Simulation summary

r²SCAN run on KLiZnO2 (C2/m), iron incorporated on the zinc sublattice, 1 in 6 finished: ΔE_sub = 0.89 eV
GGA-PBEsol run on Ag6Al5 (Cm), Pb substituting for Al (next to 4 Ag and 8 Al), 1 in 15 finished: ΔE_sub = 1.20 eV
r²SCAN run on TaNiSi (R-3m), aluminum incorporated on the silicon sublattice, 1 in 8 finished: ΔE_sub = 0.15 eV
HSE run on Ba2RhCu2 (R-3m), zinc incorporated on the copper sublattice, 1 in 14 finished: ΔE_sub = -0.33 eV
rev-vdW-DF2 run on GeSb2Te4 (R3m), Zn substituting for Ge, 1 in 4 (remark: doubtful: it includes the strain energy of another functional's geometry) finished: ΔE_sub = -0.24 eV
r²SCAN run on HfSn3O8 (P2), fluorine incorporated on the oxygen sublattice (site 4 of 4), 1 in 16 finished: ΔE_sub = 0.85 eV
HSE run on Pd13B2 (P-1), platinum incorporated on the palladium sublattice (site 6 of 7), 1 in 26 finished: ΔE_sub = 0.11 eV
SevenNet-0 (machine-learned potential) run on Na2MnTiS4 (P2/m), iron incorporated on the manganese sublattice, 1 in 4 finished: ΔE_sub = 0.77 eV
r²SCAN run on A15 Nb3Sn (Pm-3n), Ca substituting for Nb, 1 in 24 finished: ΔE_sub = 1.58 eV
GGA-PBEsol run on Sc5SiS4 (I4/m), aluminum incorporated on the silicon sublattice, 1 in 4 finished: ΔE_sub = 1.70 eV
r2SCAN+D3(BJ) run on ordered PtS1.6Se0.4 (P-3m1), antimony incorporated on the selenium sublattice, 1 in 6 finished: ΔE_sub = 0.90 eV
rVV10 run on ordered MoS0.5Se0.75Te0.75 (P1), bromine incorporated on the tellurium sublattice (site 3 of 3), 1 in 6 (remark: doubtful: it relaxed to a cell whose proportions differ from the given one's by over 8%) finished: ΔE_sub = 0.16 eV
optB86b-vdW run on HfTaSe (P4/nmm), W substituting for Ta, 1 in 8 (remark: doubtful: it includes the strain energy of another functional's geometry) finished: ΔE_sub = 0.16 eV
GGA-PBEsol run on ScCoBN (P4/nmm), Bi substituting for Sc, 1 in 8 finished: ΔE_sub = 6.52 eV
PET-OMat-S+D3(BJ) (machine-learned potential) run on InSiTe3 (P-31m), erbium incorporated on the indium sublattice, 1 in 6 finished: ΔE_sub = -2.66 eV
HSE run on ordered CsCl0.75Br0.25 (Cmmm), iodine incorporated on the chlorine sublattice (site 2 of 2), 1 in 12 finished: ΔE_sub = 0.75 eV
r²SCAN run on Ga5N2As2Sb (R3m), silicon incorporated on the arsenic sublattice (site 1 of 2), 1 in 8 finished: ΔE_sub = 1.17 eV
r²SCAN run on Hf2CoGe2 (Cmmm), nickel incorporated on the cobalt sublattice, 1 in 6 finished: ΔE_sub = -0.27 eV
r²SCAN run on Zn8S5Te3 (P3m1), Hg substituting for Zn (site 6 of 8), 1 in 32 finished: ΔE_sub = 1.39 eV
TM run on Ag2HgSnSe4 (Pmn21), vanadium incorporated on the tin sublattice, 1 in 4 (remark: doubtful: it includes the strain energy of another functional's geometry) finished: ΔE_sub = -0.13 eV
DFT-LDA run on FeGa3 (iron trigallide) (P42/mnm), beryllium incorporated on the gallium sublattice (2-fold site), 1 in 24 (remark: doubtful: it includes the strain energy of another functional's geometry) finished: ΔE_sub = 1.18 eV
GGA-PBEsol run on kesterite copper zinc tin selenide (I-4), zirconium incorporated on the tin sublattice, 1 in 5 finished: ΔE_sub = -1.77 eV
HSE run on Cu2Al3 (P-3m1), gallium incorporated on the copper sublattice, 1 in 12 finished: ΔE_sub = 1.64 eV
PET-MAD-S 1.6 (machine-learned potential) run on LaNiGa3 (I4mm), Ba substituting for La, 1 in 5 finished: ΔE_sub = 1.27 eV